Relaxed structures from a DFT study of a free-standing (101) film of 6 cation layers cut from rutile (P42/mnm) GeO2; 2×1 cell, with 2 HF taken up on each face per 46 Å² cell

They can include metastable forms, forms that only their symmetry keeps from distorting, and reference structures, such as a clean host or a free molecule. Many lattices were held, and may come from another functional. Learned potentials proposed many of the starting structures, and made any amorphous part.

A film (4 F, 24 Ge, 4 H and 48 O atoms), relaxed in r2SCAN+rVV10:
80
Lattice="8.8083 0 0 0 5.2593 0 0 0 29.2" pbc="T T F"
F 5.716 0.021 7.011
F 5.29 2.651 7.01
H 4.121 0.573 7.302
H 6.885 3.203 7.301
O 3.433 1.063 7.814
O 8.029 1.095 7.795
O 2.978 3.725 7.796
O 7.574 3.693 7.813
Ge 6.686 0.031 8.487
Ge 4.321 2.661 8.487
Ge 8.687 2.435 8.71
Ge 2.319 5.064 8.71
O 1.376 1.398 9.266
O 5.74 1.479 9.294
O 0.822 4.028 9.265
O 5.267 4.108 9.294
O 7.46 0.016 10.239
O 3.547 2.646 10.24
O 3.062 0.001 10.339
O 7.945 2.631 10.338
Ge 2.211 1.549 10.99
Ge 6.552 1.495 10.979
Ge 4.456 4.126 10.978
Ge 8.797 4.178 10.99
O 0.847 0.421 11.708
O 5.256 0.384 11.734
O 5.751 3.014 11.733
O 1.353 3.051 11.709
O 3.049 1.594 12.665
O 7.44 1.578 12.668
O 3.57 4.206 12.669
O 7.957 4.225 12.663
Ge 4.395 0.459 13.403
Ge 8.802 0.481 13.394
Ge 2.211 3.111 13.395
Ge 6.611 3.088 13.403
O 0.851 1.99 14.12
O 5.247 1.974 14.129
O 1.356 4.619 14.12
O 5.755 4.605 14.13
O 3.551 0.533 15.081
O 7.964 0.549 15.072
O 3.046 3.164 15.081
O 7.456 3.177 15.071
Ge 4.409 2.043 15.806
Ge 0.008 2.064 15.798
Ge 2.192 4.673 15.806
Ge 6.6 4.694 15.798
O 1.353 0.93 16.536
O 5.771 0.945 16.533
O 0.833 3.577 16.531
O 5.253 3.557 16.537
O 3.555 2.102 17.492
O 7.954 2.14 17.467
O 3.049 4.732 17.492
O 7.46 4.77 17.467
Ge 2.192 0.975 18.211
Ge 6.658 1.029 18.221
Ge 4.414 3.606 18.211
Ge 8.755 3.658 18.222
O 1.34 2.523 18.861
O 5.266 5.153 18.862
O 5.75 2.508 18.961
O 0.855 5.138 18.961
O 7.47 1.045 19.906
O 3.025 1.126 19.935
O 7.943 3.675 19.906
O 3.58 3.755 19.935
Ge 4.523 0.089 20.491
Ge 2.083 2.719 20.49
Ge 6.524 2.492 20.713
Ge 0.08 5.122 20.713
O 5.181 1.428 21.406
O 0.969 1.46 21.387
O 1.423 4.058 21.405
O 5.637 4.09 21.387
H 0.28 1.95 21.898
H 6.325 4.579 21.899
F 7.495 2.503 22.189
F 7.919 5.133 22.19

A film (4 F, 24 Ge, 4 H and 48 O atoms), relaxed in r2SCAN+rVV10:
80
Lattice="8.8083 0 0 0 5.2593 0 0 0 29.2" pbc="T T F"
F 0.855 2.644 7.016
F 5.259 2.643 7.016
H 2.247 3.207 7.369
H 6.651 3.207 7.368
O 3.415 1.048 7.82
O 7.819 1.049 7.819
O 2.986 3.737 7.779
O 7.39 3.737 7.779
Ge 4.305 2.457 8.51
Ge 8.709 2.457 8.51
Ge 2.306 5.204 8.679
Ge 6.711 5.205 8.679
O 0.815 4.106 9.225
O 5.22 4.106 9.224
O 1.294 1.425 9.327
O 5.698 1.425 9.327
O 3.53 2.663 10.231
O 7.934 2.663 10.231
O 3.047 0.012 10.329
O 7.452 0.012 10.328
Ge 2.178 1.549 10.993
Ge 6.582 1.548 10.994
Ge 0.025 4.15 10.958
Ge 4.43 4.15 10.957
O 0.853 0.406 11.722
O 5.256 0.406 11.722
O 1.349 3.049 11.71
O 5.752 3.049 11.709
O 3.049 1.604 12.656
O 7.454 1.606 12.654
O 3.567 4.216 12.657
O 7.969 4.218 12.656
Ge 4.398 0.47 13.387
Ge 8.806 0.47 13.387
Ge 2.217 3.112 13.396
Ge 6.617 3.112 13.396
O 0.857 1.985 14.116
O 5.255 1.983 14.115
O 1.36 4.613 14.122
O 5.758 4.614 14.123
O 3.558 0.536 15.069
O 7.964 0.551 15.059
O 3.058 3.165 15.076
O 7.46 3.18 15.067
Ge 4.418 2.04 15.797
Ge 0.013 2.061 15.789
Ge 2.2 4.67 15.801
Ge 6.605 4.691 15.793
O 1.356 0.922 16.532
O 5.776 0.939 16.527
O 0.842 3.568 16.528
O 5.262 3.551 16.532
O 3.561 2.095 17.484
O 7.959 2.133 17.459
O 3.059 4.726 17.484
O 7.469 4.764 17.46
Ge 2.198 0.966 18.205
Ge 6.666 1.02 18.216
Ge 4.422 3.594 18.204
Ge 8.762 3.648 18.215
O 1.346 2.509 18.857
O 5.276 5.138 18.856
O 5.756 2.494 18.957
O 0.865 5.123 18.957
O 7.479 1.03 19.9
O 3.035 1.112 19.928
O 3.587 3.742 19.928
O 7.951 3.66 19.9
Ge 4.532 0.072 20.485
Ge 2.092 2.702 20.485
Ge 6.533 2.476 20.708
Ge 0.09 5.106 20.708
O 0.977 1.441 21.382
O 5.191 1.409 21.401
O 1.432 4.039 21.401
O 5.645 4.07 21.382
H 0.288 1.931 21.893
H 6.335 4.56 21.893
F 7.504 2.48 22.184
F 7.928 5.109 22.184

A film (4 F, 24 Ge, 4 H and 48 O atoms), relaxed in r2SCAN+rVV10:
80
Lattice="8.8083 0 0 0 5.2593 0 0 0 29.2" pbc="T T F"
F 0.845 2.647 7.023
F 5.249 2.647 7.023
H 2.237 3.21 7.376
H 6.641 3.21 7.376
O 3.406 1.052 7.827
O 7.811 1.052 7.827
O 2.976 3.74 7.787
O 7.38 3.74 7.787
Ge 4.296 2.461 8.518
Ge 8.7 2.461 8.518
Ge 2.298 5.208 8.685
Ge 6.702 5.208 8.685
O 0.806 4.109 9.232
O 5.21 4.109 9.232
O 1.285 1.428 9.334
O 5.689 1.428 9.334
O 3.52 2.665 10.239
O 7.925 2.665 10.239
O 3.037 0.014 10.336
O 7.441 0.014 10.336
Ge 2.168 1.551 11
Ge 6.572 1.551 11
Ge 0.016 4.154 10.965
Ge 4.42 4.154 10.965
O 0.843 0.41 11.729
O 5.247 0.41 11.729
O 1.339 3.051 11.716
O 5.743 3.051 11.716
O 3.041 1.607 12.663
O 7.445 1.607 12.663
O 3.558 4.22 12.664
O 7.962 4.22 12.664
Ge 4.392 0.474 13.396
Ge 8.796 0.474 13.396
Ge 2.207 3.115 13.401
Ge 6.611 3.115 13.401
O 0.847 1.988 14.125
O 5.251 1.988 14.125
O 1.351 4.618 14.126
O 5.755 4.618 14.126
O 3.553 0.547 15.075
O 7.958 0.547 15.075
O 3.05 3.176 15.074
O 7.454 3.176 15.074
Ge 0.009 2.061 15.804
Ge 4.413 2.061 15.804
Ge 2.194 4.68 15.799
Ge 6.598 4.68 15.799
O 1.359 0.928 16.537
O 5.764 0.928 16.537
O 0.843 3.574 16.536
O 5.247 3.574 16.536
O 3.558 2.125 17.471
O 7.962 2.125 17.471
O 3.061 4.743 17.484
O 7.466 4.743 17.484
Ge 2.232 0.985 18.2
Ge 6.636 0.985 18.2
Ge 4.385 3.641 18.235
Ge 8.789 3.641 18.235
O 1.363 2.521 18.864
O 5.767 2.521 18.864
O 0.88 5.129 18.961
O 5.284 5.129 18.961
O 3.115 1.108 19.866
O 7.52 1.108 19.866
O 3.595 3.686 19.968
O 7.999 3.686 19.968
Ge 2.103 2.587 20.515
Ge 6.507 2.587 20.515
Ge 0.105 0.076 20.682
Ge 4.509 0.076 20.682
O 0.994 1.484 21.373
O 5.398 1.484 21.373
O 1.424 4.056 21.413
O 5.829 4.056 21.413
H 2.163 4.586 21.824
H 6.567 4.586 21.824
F 3.555 5.151 22.177
F 7.959 5.151 22.177
